Computed values

Formula & Space group & System & Theory & Remark & ²⁷Al C_Q [MHz] & net spin within the atom's Voronoi cell [electrons] \\
\hline
wurtzite AlN & P63mc & Mg on Al's site next to a vacancy of N, charge -1, spin 1/2, about Cs symmetry, nucleus: Al with 3 N at 1.90 to 1.94 Å, 3.12 Å from the atom with the most spin, mean of 2 alike & r2SCAN on HSE06 geometries & - & 5.05 & 0.131 \\
α-Al2O3 & R-3c & Cl on O's site next to interstitial O, charge 0, spin 1/2, about C1 symmetry, nucleus: Al with 4 O at 1.77 to 1.85 Å and 1 Cl at 2.28 Å, 2.93 Å from the atom with the most spin & r2SCAN on HSE06 geometries & this charge is never the stable one & 14.1 & -0.003 \\